With r2SCAN, we obtain for SbAsOS2 (space group P21/c) a m*e along the lightest axis of 0.28 m_e, an electron effective mass in the heaviest direction of 28.08 m_e, a m*_DOS,e of 1.90 m_e, an energy of the next band above the CBM at the same k-point, relative to the CBM of 0.02 eV, a minimum CB to CB+1 separation ΔE_min around the CBM of 0.00 eV and a magnitude of the exchange splitting of the conduction band edge of 0.00 eV.
With DD-RSH-CAM with spin-orbit coupling, we obtain for LiAs3O4Cl2 (space group P1) a calculated minimum direct energy gap less the fundamental gap with the dielectric-dependent range-separated hybrid DD-RSH-CAM of 0.00 eV.